Computed values

With DFT-r2SCAN, we obtain for Al_Zn-N_Se in zincblende zinc selenide (charge 0, atom: N with 1 Al at 1.85 Å and 3 Zn at 2.02 Å, part of the defect) a Bader charge of N (ground state) of -1.76 e.